DFT results

Q: What does r2SCAN+rVV10 give for Be-substituted polar orthorhombic HfO2 with Be on 3.12% of cation sites and 1.56% of the O sites vacant to compensate it (film constrained in plane to the (001) net of the polar phase, biaxially strained by -2%, own lowest-energy orientation, alloy modeled by one Hf31BeO63 SQS)?
A: The mean Bader charge on Be atoms is 1.76 e, the mean Bader charge on Hf atoms is 2.73 e and the mean Bader charge on O atoms is -1.37 e.